* pyrite-type ZnS2: DFT (r2SCAN) calculated direct band gap 2.075 eV
* rhombohedral LaBiTiAlO6 (R3): hybrid DFT (HSE06) net spin moment 0.10 μ_B/atom